{"compound": "CaIrO4", "space_group": "No. 4", "system": "neutral O-site vacancy (V_O), Wyckoff position 2a at (0.35, 0.71, 0.8), O-rich limit", "method": "r2SCAN", "defect formation energy [eV]": 1.79}